Ge-decorated (21$\bar{3}$1) twin boundary in hcp Ru, Ru substitutional site, 1.7 Å off the boundary plane, 1 solute/0.93 nm²
functional: r²SCAN
remark: this method missed its lab check
segregation energy from a substitutional site in bulk Ru (negative if bound): -0.73 eV